Calculated properties

1. Ga2Rh5Y3 in P4/mbm: DFT (r2SCAN) Bader volume averaged over Y sites 14.6 Å3, Bader volume averaged over Rh sites 21.9 Å3, Bader volume averaged over Ga sites 12.4 Å3
2. SnLi2Na4O5 in I4mm: DFT (r2SCAN) Bader volume averaged over Na sites 7.9 Å3, Bader volume averaged over Li sites 3.2 Å3, Bader volume averaged over Sn sites 12.0 Å3, Bader volume averaged over O sites 17.5 Å3